DFT results

Within DFT-PBE, HfWN2 (space group P-6) (+0.75% biaxial strain in the (0001) plane) is found to have an average volume per atom of 11.8 A^3/atom. Pb4As (space group I4/mmm) was studied in PET-MAD-S 1.6 (machine-learned potential), where its average volume per atom equals 29.6 A^3/atom. CaSrTiZrO6 (space group F-43m) was studied in SevenNet-l3i5 (machine-learned potential), where its average volume per atom equals 13.2 A^3/atom. Within DFT-PBE, Si6GeSn5 (space group P3m1) is found to have an average volume per atom of 26.8 A^3/atom.